hexagonal tungsten disulfide in No. 194, 2H, uniaxial tensile stress along [2-1-10] by r2SCAN+rVV10 (remark: the structure may change to another form before the highest stress) -> bond distance r_W–S (bond with the largest elongation, ε_tensile = 15.3%) 2.496 angstrom, bond distance r_W–S (bond with the largest elongation, ε_tensile = 15.6%) 2.498 angstrom, bond distance r_W–S (bond with the largest elongation, ε_tensile = 15.9%) 2.500 angstrom, bond distance r_W–S (bond with the largest elongation, ε_tensile = 16.2%) 2.500 angstrom, bond distance r_W–S (bond with the largest elongation, ε_tensile = 16.6%) 2.503 angstrom, bond distance r_W–S (bond with the largest elongation, ε_tensile = 16.9%) 2.504 angstrom